Compound, Symmetry, Case, Method, Remark, Result
HfIrGe (hafnium iridium germanide), #186, "neutral vacant Ir site, 36-atom cell", r2SCAN+SOC, -, D(E) averaged from about 0.4 eV below to about 0.4 eV above EF 0.497 states/eV per atom
Ta-Ir-Co compound TaIrCo6, #123, "neutral vacant Co site (next to 8 Co and 4 Ir), 32-atom cell", r2SCAN+rVV10, -, D(E) averaged from about 0.4 eV below to about 0.4 eV above EF 0.858 states/eV per atom; DOS spin polarization near EF -50.29 %; net magnetic moment of the simulation cell (spin only) 35.09 μ_B; maximum local spin moment 1.884 μ_B
As4S3Sc8, #12, "Ti dopant on a Sc site (next to 2 As and 3 S), 1 in 16", r2SCAN meta-GGA, -, D(E) averaged from about 0.4 eV below to about 0.4 eV above EF 0.431 states/eV per atom
W3SnS4Se4, Pm, "neutral Se vacancy (site 1 of 4), 24-atom cell", GFN1-xTB (tight binding), doubtful: it relaxed to a cell whose proportions differ from the given one's by over 8%, D(E) averaged from about 0.4 eV below to about 0.4 eV above EF 0.193 states/eV per atom
SrCa3Ru2Ga2, Cm, -, r2SCAN+D3(BJ)-ATM, -, D(E) averaged from about 0.4 eV below to about 0.4 eV above EF 0.636 states/eV per atom
YSi3 (yttrium silicide), #139, -, OFR2, -, D(E) averaged from about 0.4 eV below to about 0.4 eV above EF 0.376 states/eV per atom
Ag2SbSeTe2, #36, -, HSE06 hybrid DFT, -, D(E) averaged from about 0.4 eV below to about 0.4 eV above EF 0.589 states/eV per atom
Ba-Pd-Zn compound BaPdZn2, #160, "Ga dopant on a Zn site (site 2 of 2), 1 in 16", DFT-LDA, -, D(E) averaged from about 0.4 eV below to about 0.4 eV above EF 0.524 states/eV per atom
ZrRuGe (zirconium ruthenium germanide), #62, -, r2SCAN meta-GGA, "doubtful: the average over energy may be far from the value at the Fermi level itself, and can even change the other way", D(E) averaged from about 0.4 eV below to about 0.4 eV above EF 0.414 states/eV per atom
Ag3AsO4 (trisilver arsenate), #218, "Ga dopant on an As site, 1 in 4", GGA-PBEsol, -, D(E) averaged from about 0.4 eV below to about 0.4 eV above EF 0.431 states/eV per atom
C3Hf4O, #65, "neutral interstitial C, 32-atom cell", r2SCAN+SOC, -, D(E) averaged from about 0.4 eV below to about 0.4 eV above EF 0.206 states/eV per atom
TaNb3V2C3 (tantalum niobium vanadium carbide), #156, "neutral Nb-on-Ta antisite, 36-atom cell", GGA-PBEsol, -, D(E) averaged from about 0.4 eV below to about 0.4 eV above EF 0.566 states/eV per atom
Ba2CuO3 (barium copper oxide), #71, "Al dopant on a Cu site, 1 in 5", GGA-PBEsol, "doubtful: the average over energy may be far from the value at the Fermi level itself, and can even change the other way", D(E) averaged from about 0.4 eV below to about 0.4 eV above EF 0.115 states/eV per atom
Pd2In2Ga, Cm, -, r2SCAN meta-GGA, -, D(E) averaged from about 0.4 eV below to about 0.4 eV above EF 0.269 states/eV per atom; mixing energy relative to Pd2In3 and Pd2Ga3 in the P-3m1 structure 43.56 meV per atom
Ti-Bi compound Ti3Bi, #15, -, GGA-PBEsol, -, D(E) averaged from about 0.4 eV below to about 0.4 eV above EF 1.067 states/eV per atom
C2GeSi4, #8, "Sn dopant on a Si site (site 5 of 8), 1 in 24", r2SCAN meta-GGA, -, D(E) averaged from about 0.4 eV below to about 0.4 eV above EF 0.179 states/eV per atom
Ba-Rh-Zn compound BaRh2Zn2, #139, "neutral interstitial Rh, 25-atom cell", HSE06 hybrid DFT, -, D(E) averaged from about 0.4 eV below to about 0.4 eV above EF 0.297 states/eV per atom
W2Mo7Pt3, Pm, "neutral Mo vacancy (site 3 of 4), 24-atom cell", HSE06 hybrid DFT, -, D(E) averaged from about 0.4 eV below to about 0.4 eV above EF 0.671 states/eV per atom
Sc-Cu-In compound ScCu4In, #216, "Ni dopant on a Cu site, 1 in 16", r2SCAN meta-GGA, -, D(E) averaged from about 0.4 eV below to about 0.4 eV above EF 0.366 states/eV per atom
FNPd, #2, "neutral vacant F site, 36-atom cell", r2SCAN meta-GGA, doubtful: it relaxed to a cell whose proportions differ from the given one's by over 8%, D(E) averaged from about 0.4 eV below to about 0.4 eV above EF 0.254 states/eV per atom
A15 niobium-three-tin, #223, "As dopant on a Nb site, 1 in 24", AM05, -, D(E) averaged from about 0.4 eV below to about 0.4 eV above EF 0.965 states/eV per atom
FeCoNi4S8 (iron cobalt nickel sulfide), #119, "neutral interstitial Co, 28-atom cell", GGA-PBEsol, -, D(E) averaged from about 0.4 eV below to about 0.4 eV above EF 0.512 states/eV per atom
Sn3GeSi10, Cm, -, HISS, "doubtful: the average over energy may be far from the value at the Fermi level itself, and can even change the other way", D(E) averaged from about 0.4 eV below to about 0.4 eV above EF 0.034 states/eV per atom
Nb3S4 (niobium sulfide), #176, "Te dopant on a S site (6-fold site), 1 in 16", GFN1-xTB (tight binding), -, D(E) averaged from about 0.4 eV below to about 0.4 eV above EF 1.062 states/eV per atom